Calculated properties

## elementary step Si₃H₈(ads) → SiH₃SiH₂SiH₂(ads) + H(ads) on PF₃-precovered (2.9 nm⁻²) δ-Ni₂Si(100) with Ni termination, indexed in the b < a < c setting, 1.05 nm² surface supercell
r2SCAN+rVV10//rev-vdW-DF2 results
remark: the same calculation in rev-vdW-DF2 missed its lab check on clean surfaces' barriers; the layer rearranges into a higher form than its reference, and a lower one may exist; an adsorbate has partly split; it may split as it lands
activation barrier from the adsorbed reactant: 0.04 eV

## monoclinic ZrO2 (P21/c), Ir on Zr's site, charge -2, spin 1/2, about C1 symmetry, nucleus: Zr with 7 O at 2.05 to 2.22 Å, 3.58 Å from the atom with the most spin
PBEsol on HSE06 geometries results
remark: hardly checked against measurements for such a metal; this charge is never the stable one; the isotropic part is numerically unsure by about 3 MHz; the isotropic part lacks core polarization
isotropic ⁹¹Zr hyperfine coupling a: -7.07 MHz

## Rh(111) (clean surface), C atom (bonded to 3 H and C; one of 2 alike) of intact adsorbed HNEt2, at a coverage of 1.01/nm²
PBEsol ΔSCF on r2SCAN+rVV10 geometries results
remark: not checked against measurements
core-level C 1s binding-energy shift (relative to C bonded to 3 H and C in gaseous HNEt2, after adding the adsorbate-free surface's work function): -0.74 eV

## hydrogen interstitial near the interface between orthorhombic HfO₂(100) and amorphous SiO₂, d = 6.4 Å from interface 1 into a-SiO₂, bonding: 1 O (q = +1), 1 Si (q = -1)
HISS results
remark: one site in one model; a metastable level in HSE06; the H stays a proton, with its electrons on the stack's own atoms; the same calculation in HSE06 missed its lab check
transition level above valence band of orthorhombic HfO2 (+1/0): 5.44 eV

## gallium aluminum phosphide (GaAl₃P₄) (#215), Al-site K, ordered structure, atoms exchanged with the bulk elements
HSE06 hybrid DFT results
remark: not checked against measurements
formation energy with Fermi level at valence band top (charge -2): 7.60 eV

## amorphous SiO₂ with a free OH density of 1.4 nm⁻², etch step (*O)3SiF + HF(g) + NH3(g) → (*O)2SiF2 + *OH + NH3(g) (HF breaking the Si-O back bond, with NH3 as the proton's relay), at the Si atom initially bonded to one F (1.58 Å) and three O (1.62, 1.64, 1.66 Å), 1.66 Å bond cleaved, 1.45 nm² surface cell
HSE06-D3(BJ)//r2SCAN+rVV10 results
remark: not checked against measurements; one patch of a glass that a learned potential made; one site of one small amorphous model; other bonds change too; the surface is metastable, as it has a lower form
reaction energy (from the separated reactants to the separated products): -1.88 eV
desorption energy of the gaseous product: 0.58 eV

## a single Cr adatom on Cu(100)
RPBE results
remark: the same calculation in r2SCAN+rVV10 missed its lab check on barriers
hopping diffusion barrier in the easiest direction: 0.369 eV

## antipolar orthorhombic (Pbca) Hf₀.₅Zr₀.₅O₂ doped with 6.25 cat.% Ca, charge-compensated by oxygen vacancies on 3.12% of the O sites, epitaxially strained to the (111) plane of the polar phase at +2% biaxial strain, in its own lowest-energy orientation, single Hf₁₅Zr₁₅Ca₂O₆₂ SQS
r2SCAN+rVV10 results
remark: not checked against measurements
energy relative to the polar Pca21 film: -9.0 meV per formula unit